DFT results

formula & case & functional & E$_{HOMO}$ at R = 0.25 Å [eV] & E$_{HOMO}$ at R = 0.3 Å [eV] & E$_{HOMO}$ at R = 0.35 Å [eV] & E$_{HOMO}$ at R = 0.4 Å [eV] & E$_{HOMO}$ at R = 0.45 Å [eV] & E$_{HOMO}$ at R = 0.5 Å [eV] \\
\hline
two-atom system of uncharged Mn and Mo in free space & lowest electronic state found & scalar-relativistic r2SCAN & -4.48 & -5.79 & -6.40 & -5.73 & -4.49 & -2.76 \\